First-principles data

r2SCAN+D3(BJ) predicts that Ag2Sb2Se5S (space group Cm) (remark: doubtful: it includes the strain energy of another functional's geometry) has an energy of mixing from AgSbSe3 and AgSbS3 in the C2/m structure of 4.065 meV/atom.